| Crystal | Space group | System | Functional | Remark | Result |
|---|---|---|---|---|---|
| L21 TiCo2Al | - | tungsten on the titanium site (WTi), 12.5% W doping | r2SCAN | - | electronic DOS in a window of about ±0.4 eV centered on the Fermi energy 0.331 states/eV per atom; spin polarization P close to the Fermi level 90.58 %; total magnetization of the cell 9.999 μ_B; largest on-site spin moment 0.938 μ_B |
| CaCu5-type NdPt5 | - | yttrium on the neodymium site (YNd), substituted fraction x = 1/6 | r2SCAN | - | electronic DOS in a window of about ±0.4 eV centered on the Fermi energy 0.985 states/eV per atom; spin polarization P close to the Fermi level 38.55 %; total magnetization of the cell 16.38 μ_B; largest on-site spin moment 3.294 μ_B |
| Sr4RhAg (001) | No. 15 | film 11.5 angstroms in thickness | optB88-vdW | - | electronic DOS in a window of about ±0.2 eV centered on the Fermi energy 0.634 states/eV per atom |
| HfTa5Mo6 | No. 71 | - | PET-MAD-S 1.6 (machine-learned potential) | without LO-TO splitting | ω_max(Γ) 223 cm^-1 |